Substitutional Li on the Zn site adjacent to an O monovacancy in InGaZnO4 (space group P2/m) (Ga and Zn ordered in rows, charge 0, spin 1/2, on the O site with 3 In and 1 Zn at a mean 2.12 Å, about Cs symmetry, nucleus: O with 1 Zn at 2.03 Å and 3 In at 2.13 to 2.19 Å, 3.94 Å from the atom with the most spin) was studied in DFT-HSE06 (remark: this charge is never the stable one), where its isotropic ¹⁷O hyperfine coupling a equals -80.5 MHz, its axial ¹⁷O hyperfine coupling b (A∥ = a + 2b) equals -11.2 MHz, its quadrupole coupling eQVzz/h of ¹⁷O equals 1.36 MHz, its field-gradient asymmetry η equals 0.16, its net spin on the atom (in its Voronoi cell) equals 0.075 electrons and its net s spin on the atom (in its PAW sphere) equals 0.009 electrons.

Within RPBE//r2SCAN+rVV10, the reaction O-Hf(C5H5)(NMe2)2* + H2S → O-Hf(C5H5)(NMe2)(SH)* + HNMe2 (co-reactant's ligand exchange; following O-H* + HfCp(NMe2)3 → O-Hf(C5H5)(NMe2)2* + HNMe2; the grafted Hf is bonded to one O of the surface) on hydroxylated (101) surface of α-cristobalite SiO2, 4.9 OH nm⁻², all single silanols (surface cell area 1.63 nm²) (remark: not checked against measurements) is found to have an adsorption energy before reaction (negative if bound) of 0.01 eV, a reaction energy (from the separated reactants to the separated products) of -0.58 eV, a reaction energy (from the separated reactants to the separated products, at the best site found) of -0.74 eV, a reaction energy (from the separated reactants to the adsorbed products, before desorption) of 0.32 eV and a desorption energy of the gaseous product of -0.90 eV.